Calculated properties

When Cl on O's site next to Ge on Zr's site in monoclinic ZrO2 (P21/c) (charge 0, spin 1/2, on the O site with 3 Zr at a mean 2.09 Å, about C1 symmetry, nucleus: Zr with 6 O at 2.05 to 2.24 Å and 1 Cl at 2.44 Å, 4.57 Å from the atom with the most spin) is calculated with HSE (remark: this charge is never the stable one; the isotropic part lacks core polarization), the axial ⁹¹Zr hyperfine coupling b (A∥ = a + 2b) is -2.10 MHz. When a La–Y defect pair (LaHf–YZr) in HfZrO4 (Pc) (polar orthorhombic phase, Hf and Zr in alternate (001) planes, charge -1, spin 1/2, about C1 symmetry, nucleus: Zr with 7 O at 2.04 to 2.22 Å, 3.19 Å from the atom with the most spin) is calculated with DD-PBE0 on HSE06 geometries (remark: this charge is never the stable one; the defect's images may have set the spin's place; the isotropic part lacks core polarization), the axial ⁹¹Zr hyperfine coupling b (A∥ = a + 2b) is -0.34 MHz.